DFT results

r²SCAN predicts that SrIr2Si2 (space group I4/mmm) (+1.5% uniaxial strain along [100]) has an electronic density of states near the Fermi level (within about 0.2 eV) of 0.243 states/eV per atom, an E_strain of 3.023 meV/atom and an applied uniaxial stress (σ > 0 for tension) of 3.618 GPa.

N12 predicts that ordered HgS0.75Se0.25 (space group P-4m2, #115) has a Hill shear modulus of 16.31 GPa, a Hill-averaged Young's modulus of 44.38 GPa, an elastic constant C11 of 81.14 GPa, an elastic constant C12 of 30.75 GPa, an elastic constant C13 of 47.08 GPa and an elastic constant C33 of 64.55 GPa.

r²SCAN gives Pb2Hf7O16 (space group R-3, #148) (+1.8% [1-100]/[0001] shear strain) a theoretical bandgap of 3.8 eV.

GGA-PBEsol predicts that CeYAg4In2 (space group P4/mmm) (remark: doubtful) has an electronic density of states near the Fermi level (within about 0.2 eV) of 1.150 states/eV per atom and a maximum spin magnetic moment on a single atom of 0.669 Bohr magnetons.

HSE06+D3(BJ) predicts that Hf2VS6 (space group R-3, #148) ((0001) in-plane biaxial strain of +1.5%) has a net magnetic moment μ of 0.1 μB per atom.

HSE gives Bi2O2Se (space group I4/mmm) a median energy of optical excitations of 4.477 eV.

optB88-vdW gives La2Ir3CuGa4 (space group P-4m2, #115) (ε_biax = +2% in the (110) plane, all other strains zero) an electronic density of states near the Fermi level (within about 0.2 eV) of 0.729 states/eV per atom.

MACE-MPA-0 (machine-learned potential) gives Cu6SnMoS8 (space group F-43m, #216) a volume per atom of 20 A^3/atom.

mBJ gives ilmenite-type ZnGeO3 (space group R-3, #148) (ε_biax = -2.25% in the (11-20) plane, all other strains zero) a theoretical smallest valence-to-conduction band gap at the same k-point of 4.873 eV.

PET-OMat-S (machine-learned potential) gives Hf4AgIn3 (space group I4/mmm, #139) (ε_biax = +3% in the (100) plane, all other strains zero) an E_strain of 22.88 meV/atom and a mean in-plane stress (negative in compression) of 5.494 GPa.

GGA-PBEsol predicts that SrAu2Al2 (space group P4/nmm) has a formation energy per atom of -0.7 eV/atom.

GGA-PBEsol gives Ti2TaFe (space group I4/mmm, #139) a volume per atom of 15 A^3/atom.

GGA-PBEsol gives Zn2SiO4 phase II a theoretical bandgap of 2.7 eV. In experiments on Zn2SiO4 (willemite, R-3), the band gap is 5.4 eV.

SOGGA predicts that Cu3SbS4 (space group P-43m, #215) has an electronic density of states near the Fermi level (within about 0.2 eV) of 0.238 states/eV per atom.

vdW-DF-cx predicts that Sb8Te3 (space group R-3m, #166) (remark: doubtful: it includes the strain energy of another functional's geometry) has a formation energy per atom of -0.1 eV/atom.

GGA-PBEsol gives HgCu2SbS4 (space group I-42m, #121) an electronic density of states near the Fermi level (within about 0.2 eV) of 0.408 states/eV per atom.

HSE gives Rb4BeAsP (space group Cm, #8) a total-energy difference E − E(ordered R3m) of -0.635 meV/atom.

PBEsol+DMFT predicts that Hf4Mn2Fe3Co3 (space group P-1, #2) has a theoretical bandgap of 0.0 eV.

r²SCAN gives BaPtP6 (space group C2/m, #12) a formation energy per atom of -0.6 eV/atom.

AM05 gives NaTaO2 (space group P63/mmc) a volume per atom of 11 A^3/atom.

GGA-PBEsol gives Bi2MnAlO6 (space group P4/mmm, #123) an electronic density of states near the Fermi level (within about 0.2 eV) of 0.373 states/eV per atom, a spin polarisation of the electronic states near the Fermi level of -62.46 % and a maximum spin magnetic moment on a single atom of 2.774 Bohr magnetons.

GGA-PBEsol gives CaSb4 (space group P21/c, #14) a Hill shear modulus of 8.13 GPa, a Hill-averaged Young's modulus of 22.08 GPa, a Poisson's ratio (Voigt–Reuss–Hill average) of 0.358, a polycrystalline longitudinal elastic wave velocity vl of 2.708 km s⁻¹ and a vt (polycrystal) of 1.273 km s⁻¹.

rVV10+SOC predicts that Ti3PbO (space group Pm-3m, #221) has a net magnetic moment μ of 0.4 μB per atom.

SCAN predicts that ordered Si0.5Ge0.5 (space group Cm, #8) has a theoretical bandgap of 0.5 eV. In experiments on Si0.5Ge0.5 (alloy, amorphous), the optical gap is 1.45 eV (film, hydrogenated a-Si,Ge:H, about 50 at.% Ge, glow discharge, Tauc plot).

GGA-PBEsol predicts that TaCo2 (space group Fd-3m, #227) (at 12 GPa) has an electronic density of states near the Fermi level (within about 0.2 eV) of 1.380 states/eV per atom, a spin polarisation of the electronic states near the Fermi level of -10.81 % and a maximum spin magnetic moment on a single atom of 0.239 Bohr magnetons.

r2SCAN+rVV10 predicts that Co2SbO6 (space group P-31m, #162) has a theoretical bandgap of 0.0 eV.

HSE predicts that PbZn3S4 (space group R3m) (on the lattice of PbZn3Se4) has a theoretical smallest valence-to-conduction band gap at the same k-point of 1.854 eV.

TM predicts that TiPt2Al (space group Fm-3m, #225) has a volume per atom of 15 A^3/atom.

HSE predicts that V2Al (space group Fmmm, #69) has a polycrystalline longitudinal elastic wave velocity vl of 7.347 km s⁻¹, a vt (polycrystal) of 3.947 km s⁻¹ and a ΘD (elastic) of 548.8 K.

rVV10 predicts that C3H3P7S3 (space group P-1, #2) (remark: without LO-TO splitting) has an ω_max(Γ) of 3023 cm⁻¹.

GGA-PBEsol predicts that NaYIn2Cl6 (space group R3, #146) (remark: doubtful) has a directionally averaged hole effective mass (harmonic mean) of 3.802 m0.

r²SCAN gives Y9In3O2 (space group P-3m1, #164) a formation energy per atom of -1.2 eV/atom.